DFT results

Compound  Space group  Theory  Result
CaPt<sub>2</sub>Zn<sub>4</sub>  P4<sub>2</sub>/mnm, #136  r2SCAN  platinum 5d occupation number per atom 9.5; Pt 5d-band center vs. E<sub>F</sub> (occupied states) -3.27 eV; zinc 3d occupation number per atom 10; Zn 3d-band center vs. E<sub>F</sub> (occupied states) -7.44 eV
Y<sub>2</sub>Fe<sub>2</sub>CP<sub>2</sub>  C2/m, #12  r2SCAN  yttrium 4d occupation number per atom 2.2; iron 3d occupation number per atom 6.9; Fe 3d-band center vs. E<sub>F</sub> (occupied states) -2.84 eV; carbon 2p occupation number per atom 3.3; C 2p-band center vs. E<sub>F</sub> (occupied states) -4.01 eV; phosphorus 3p occupation number per atom 3.8
Ba<sub>2</sub>ScTaS<sub>6</sub>  P2<sub>1</sub>/c, #14  r2SCAN  barium 5p occupation number per atom 6.0; centroid of the occupied Ba 5p PDOS (E<sub>VBM</sub> = 0) -11.98 eV; scandium 3d occupation number per atom 1.7; tantalum 5d occupation number per atom 3.5; sulfur 3p occupation number per atom 4.9; centroid of the occupied S 3p PDOS (E<sub>VBM</sub> = 0) -2.03 eV
MnGaRuO6  P42nm  r2SCAN+U  manganese 3d occupation number per atom 4.8; Mn 3d-band center vs. E<sub>F</sub> (occupied states) -4.65 eV; gallium 4s occupation number per atom 0.5; Ga 4s-band center vs. E<sub>F</sub> (occupied states) -6.80 eV; gallium 4p occupation number per atom 0.7; Ga 4p-band center vs. E<sub>F</sub> (occupied states) -4.99 eV
Pd<sub>6</sub>SbAs<sub>2</sub>  C2/m, #12  r2SCAN  arsenic 4s occupation number per atom 1.7; As 4s-band center vs. E<sub>F</sub> (occupied states) -11.27 eV; arsenic 4p occupation number per atom 3.3; As 4p-band center vs. E<sub>F</sub> (occupied states) -4.43 eV
InCrF<sub>3</sub>  P-1, #2  r2SCAN+U+rVV10  indium 5s occupation number per atom 1.4; centroid of the occupied In 5s PDOS (E<sub>VBM</sub> = 0) -3.49 eV; indium 5p occupation number per atom 0.9; centroid of the occupied In 5p PDOS (E<sub>VBM</sub> = 0) -3.33 eV; chromium 3d occupation number per atom 4.2; centroid of the occupied Cr 3d PDOS (E<sub>VBM</sub> = 0) -2.46 eV
ZnMnAlS<sub>4</sub>  Imma, #74  r2SCAN  zinc 3d occupation number per atom 10; Zn 3d-band center vs. E<sub>F</sub> (occupied states) -7.35 eV; manganese 3d occupation number per atom 5.2; Mn 3d-band center vs. E<sub>F</sub> (occupied states) -3.68 eV; aluminum 3p occupation number per atom 1.7; sulfur 3p occupation number per atom 4.9
Ba<sub>3</sub>Pt<sub>2</sub>Ag<sub>4</sub>  C2/m, #12  r2SCAN  barium 5p occupation number per atom 6.0; Ba 5p-band center vs. E<sub>F</sub> (occupied states) -13.70 eV; platinum 5d occupation number per atom 9.5; Pt 5d-band center vs. E<sub>F</sub> (occupied states) -2.19 eV; silver 4d occupation number per atom 9.9; Ag 4d-band center vs. E<sub>F</sub> (occupied states) -4.79 eV
Zr<sub>2</sub>TiNi<sub>4</sub>P<sub>4</sub>  Pm, #6  r2SCAN  phosphorus 3p occupation number per atom 3.8; P 3p-band center vs. E<sub>F</sub> (occupied states) -4.64 eV
RbKSnSe2S  P-1  r2SCAN+rVV10  rubidium 4p occupation number per atom 6.0; centroid of the occupied Rb 4p PDOS (E<sub>VBM</sub> = 0) -10.13 eV; potassium 3p occupation number per atom 6.0; centroid of the occupied K 3p PDOS (E<sub>VBM</sub> = 0) -12.90 eV; tin 5s occupation number per atom 1.2; centroid of the occupied Sn 5s PDOS (E<sub>VBM</sub> = 0) -7.64 eV
MnFe<sub>4</sub>IrSi<sub>2</sub>  P-4m2, #115  r2SCAN  silicon 3p occupation number per atom 3.1; Si 3p-band center vs. E<sub>F</sub> (occupied states) -4.93 eV
Sr<sub>2</sub>Pd<sub>4</sub>In<sub>3</sub>Sb  P-4m2, #115  r2SCAN  antimony 5s occupation number per atom 1.6; Sb 5s-band center vs. E<sub>F</sub> (occupied states) -9.72 eV; antimony 5p occupation number per atom 3.6; Sb 5p-band center vs. E<sub>F</sub> (occupied states) -3.23 eV
PdV<sub>2</sub>Te<sub>6</sub>  C2/m, #12  r2SCAN+rVV10  palladium 4d occupation number per atom 9.1; Pd 4d-band center vs. E<sub>F</sub> (occupied states) -3.83 eV; vanadium 3d occupation number per atom 3.9; V 3d-band center vs. E<sub>F</sub> (occupied states) -1.49 eV; tellurium 5s occupation number per atom 1.9; Te 5s-band center vs. E<sub>F</sub> (occupied states) -11.19 eV
LaCu<sub>2</sub>Ge<sub>2</sub>  I4/mmm, #139  r2SCAN  lanthanum 5d occupation number per atom 2.3; La 5d-band center vs. E<sub>F</sub> (occupied states) -2.70 eV; lanthanum 4f occupation number per atom 0.2; La 4f-band center vs. E<sub>F</sub> (occupied states) -1.93 eV; copper 3d occupation number per atom 9.7; Cu 3d-band center vs. E<sub>F</sub> (occupied states) -3.39 eV
Ge2AsTe4  C2/m  r2SCAN+rVV10  arsenic 4p occupation number per atom 3.0; As 4p-band center vs. E<sub>F</sub> (occupied states) -4.19 eV; tellurium 5s occupation number per atom 1.8; Te 5s-band center vs. E<sub>F</sub> (occupied states) -11.12 eV; tellurium 5p occupation number per atom 4.1; Te 5p-band center vs. E<sub>F</sub> (occupied states) -2.74 eV
SrNiN3  C2/m  r2SCAN  nickel 3d occupation number per atom 8.4; centroid of the occupied Ni 3d PDOS (E<sub>VBM</sub> = 0) -2.79 eV; nitrogen 2p occupation number per atom 3.5; centroid of the occupied N 2p PDOS (E<sub>VBM</sub> = 0) -5.44 eV
Zr<sub>2</sub>Rh<sub>2</sub>Ge  C2/c, #15  r2SCAN  zirconium 4d occupation number per atom 2.9; Zr 4d-band center vs. E<sub>F</sub> (occupied states) -2.36 eV; rhodium 4d occupation number per atom 8.3; Rh 4d-band center vs. E<sub>F</sub> (occupied states) -2.84 eV; germanium 4s occupation number per atom 1.3; Ge 4s-band center vs. E<sub>F</sub> (occupied states) -9.47 eV
PtGeS4  C2/m  r2SCAN+rVV10  platinum 5d occupation number per atom 8.2; centroid of the occupied Pt 5d PDOS (E<sub>VBM</sub> = 0) -4.16 eV; germanium 4s occupation number per atom 1.3; centroid of the occupied Ge 4s PDOS (E<sub>VBM</sub> = 0) -9.16 eV; germanium 4p occupation number per atom 2.2; sulfur 3p occupation number per atom 4.4
MgAl<sub>2</sub>Br<sub>8</sub>  C2/c, #15  r2SCAN+rVV10  aluminum 3p occupation number per atom 1.6; bromine 4p occupation number per atom 5.4; centroid of the occupied Br 4p PDOS (E<sub>VBM</sub> = 0) -1.54 eV
NbBr<sub>3</sub> (niobium(III) bromide)  P-1, #2  r2SCAN+rVV10  niobium 4d occupation number per atom 3.9; centroid of the occupied Nb 4d PDOS (E<sub>VBM</sub> = 0) -3.19 eV; bromine 4p occupation number per atom 5.2; centroid of the occupied Br 4p PDOS (E<sub>VBM</sub> = 0) -4.09 eV
Y<sub>2</sub>AuIn  P4/mmm, #123  r2SCAN  indium 5p occupation number per atom 2.4; In 5p-band center vs. E<sub>F</sub> (occupied states) -2.06 eV
K2PbUO6  Fm-3m  r2SCAN  uranium 6d occupation number per atom 1.8; centroid of the occupied U 6d PDOS (E<sub>VBM</sub> = 0) -2.86 eV; uranium 5f occupation number per atom 2.5; centroid of the occupied U 5f PDOS (E<sub>VBM</sub> = 0) -1.87 eV; oxygen 2p occupation number per atom 4.7; centroid of the occupied O 2p PDOS (E<sub>VBM</sub> = 0) -1.77 eV
C<sub>26</sub>H<sub>30</sub>N<sub>4</sub>S<sub>4</sub>  P-1, #2  r2SCAN+rVV10  carbon 2p occupation number per atom 2.8; centroid of the occupied C 2p PDOS (E<sub>VBM</sub> = 0) -5.11 eV; hydrogen 1s occupation number per atom 0.7; centroid of the occupied H 1s PDOS (E<sub>VBM</sub> = 0) -5.22 eV; nitrogen 2p occupation number per atom 3.5; centroid of the occupied N 2p PDOS (E<sub>VBM</sub> = 0) -4.02 eV
Rh<sub>2</sub>B  Fdd2, #43  r2SCAN  rhodium 4d occupation number per atom 8.1; Rh 4d-band center vs. E<sub>F</sub> (occupied states) -2.96 eV; boron 2p occupation number per atom 2.4; B 2p-band center vs. E<sub>F</sub> (occupied states) -4.50 eV